Calculated properties

Q: What does DFT (r2SCAN) give for tetragonal Cu₂S (+1% strain along [110], no Poisson relaxation) (remark: doubtful)?
A: The direction-averaged hole mass m_h (harmonic mean) is 1.012 m0.
As measured, unstrained Cu2S (γ) has a hole mass of 0.58 m_e (single crystal, 300 K, thermoelectric power).

Task: estimate the DFT-PBE result for K3TeF (Pm-3m) (+1.2% biaxial strain in the (001) plane).
Answer: direction-averaged hole mass m_h (harmonic mean) 0.680 m0

Task: estimate the PBE+D3 result for Mg2HgZnS4 (Cm).
Answer: direction-averaged hole mass m_h (harmonic mean) 0.654 m0

Task: estimate the DFT-PBE result for CsH₂SbO₄ (P2₁, monoclinic) (biaxially strained by -0.75% in the (001) plane) (remark: doubtful).
Answer: direction-averaged hole mass m_h (harmonic mean) 8.957 m0

Task: estimate the DFT (LDA) result for ordered AlP₀.₅As₀.₅ (P4̄m2, tetragonal) (fixed Ga₂PAs cell).
Answer: direction-averaged hole mass m_h (harmonic mean) 0.284 m0

Task: estimate the DFT-PBE result for RbLiTa₂O₆ (Amm2, orthorhombic).
Answer: direction-averaged hole mass m_h (harmonic mean) 1.701 m0

Task: estimate the PBE+D3 result for CdInAlO₄ (R3m, rhombohedral) (remark: doubtful: the differences between the cells may be largely numerical noise or rounding).
Answer: direction-averaged hole mass m_h (harmonic mean) 3.006 m0

Q: What does DFT-PBEsol give for ZnTe (P6₃mc, hexagonal) (-0.75% uniaxial strain parallel to [112̄0])?
A: The direction-averaged hole mass m_h (harmonic mean) is 0.209 m0, the elastic strain energy is 0.414 meV atom⁻¹ and the uniaxial stress (+ tensile, − compressive) is -0.514 GPa.
In the lab, unstrained ZnTe (F-43m) shows a hole mass of 0.65 m_e (298 K).

Q: What does AM05 give for BaCaZr₂O₆ (P4/mmm, tetragonal) (remark: doubtful)?
A: The direction-averaged hole mass m_h (harmonic mean) is 1.284 m0.

Task: estimate the DFT-PBEsol result for Ca₂TiSnO₆ (P4mm, tetragonal) (remark: doubtful).
Answer: direction-averaged hole mass m_h (harmonic mean) 1.561 m0

Q: What does DFT-PBE give for a sheet of Zr2S2SeTe (remark: doubtful: the gap is so narrow that the bands may be inverted)?
A: The direction-averaged hole mass m_h (harmonic mean) is 0.252 m0.

Q: What does DFT (r2SCAN) give for Li2TaNbO6 (R3) (+2.4% biaxial strain in the (0001) plane, other dimensions held)?
A: The direction-averaged hole mass m_h (harmonic mean) is 2.001 m0.

Q: What does DFT-PBE give for La₃Si₂N₃O₄ (I4̄m2, tetragonal)?
A: The direction-averaged hole mass m_h (harmonic mean) is 1.072 m0.

Task: estimate the DFT-PBEsol result for InGaAl₂O₆ (R3, rhombohedral) (biaxially strained by -1.5% in the (0001) plane) (remark: doubtful).
Answer: direction-averaged hole mass m_h (harmonic mean) 1.742 m0

Q: What does DFT-PBE give for Mg2GeSiN4 (Pc) (+1.5% uniaxial strain along [010], other dimensions held)?
A: The direction-averaged hole mass m_h (harmonic mean) is 1.681 m0, the elastic strain energy is 2.156 meV atom⁻¹ and the uniaxial stress (+ tensile, − compressive) is 4.167 GPa.

Q: What does DFT (LDA) give for LiNCO (R3m, rhombohedral) (remark: doubtful)?
A: The direction-averaged hole mass m_h (harmonic mean) is 2.017 m0.